According to rev-vdW-DF2, the AbA BcB CaC AbA BcB CaC AbA polytype of 7-layer MoSe₂ (stacking written from the bottom layer up, anion sites capitalized) (remark: not checked against measurements) has a lattice constant (fixed at the lone layer's) of 3.294 Å, an interlayer binding energy (per interface) of 22.61 meV/Å², an electrostatic potential step (vacuum above minus below) of -330.2 mV and an out-of-plane 2D polarization (positive upward) of -2.924 pC/m.